{"compound": "4H-SiC", "space_group": "P63mc", "system": "carbon–silicon divacancy, 4H polytype, charge -1, spin 1/2, on the quasi-cubic site of C and the quasi-cubic site of Si, about Cs symmetry, nucleus: C with 3 Si at 1.78 to 1.81 Å, 3.31 Å from the atom with the most spin, mean of 2 alike", "method": "r²SCAN on HSE06 geometries", "spin-up minus spin-down electron count in the atom's Voronoi cell [electrons]": 0.101}
{"compound": "m-HfO2", "system": "defect pair of H at an interstitial site and N at an interstitial site, charge +1, spin 1/2, about C1 symmetry, nucleus: Hf with 7 O at 2.05 to 2.33 Å and 1 N at 2.18 Å, 2.18 Å from the atom with the most spin", "method": "PBEsol on HSE06 geometries", "remark": "this charge is never the stable one", "spin-up minus spin-down electron count in the atom's Voronoi cell [electrons]": -0.004}
{"compound": "diamond cubic Si", "space_group": "Fd-3m", "system": "Cu on Si's site, charge 0, spin 1/2, about Cs symmetry, nucleus: Si with 3 Si at 2.32 to 2.39 Å and 1 Cu at 2.33 Å, 3.67 Å from the atom with the most spin", "method": "r²SCAN on HSE06 geometries", "remark": "not the lowest state that a search found; not HSE06's ground state; may be spin-contaminated; sensitive to the k-mesh", "spin-up minus spin-down electron count in the atom's Voronoi cell [electrons]": -0.077}
{"compound": "low quartz (SiO2)", "system": "Si-site C, charge -1, spin 1/2, about C1 symmetry, nucleus: Si with 4 O at 1.60 to 1.63 Å, 2.9 Å from the atom with the most spin", "method": "PBEsol on HSE06 geometries", "remark": "this charge is never the stable one", "spin-up minus spin-down electron count in the atom's Voronoi cell [electrons]": 0.026}
{"compound": "β-Si3N4", "system": "Si-site Pt, charge -1, spin 1/2, about C1 symmetry, nucleus: Pt with 4 N at 1.97 to 2.12 Å, part of the defect and with the most spin", "method": "HSE06 hybrid DFT", "spin-up minus spin-down electron count in the atom's Voronoi cell [electrons]": 0.544, "s-orbital spin population in the atom's PAW sphere [electrons]": 0.004, "site-projected net spin of p character (PAW sphere) [electrons]": 0.013, "integrated d spin density inside the atomic PAW sphere [electrons]": 0.471}